First-principles data

orthorhombic MgO2 (magnesium peroxide) (space group Cmcm) / LDA / atomic volume 9.8 Å³/atom
orthorhombic Al2ZrO5 (space group Cmcm) / r2SCAN+D3(BJ) / atomic volume 11.1 Å³/atom
MgHg2Cd2S5 (space group Imm2) / HSE06 / atomic volume 25.1 Å³/atom
Y2AsTe (space group R-3m) / LDA / atomic volume 25.3 Å³/atom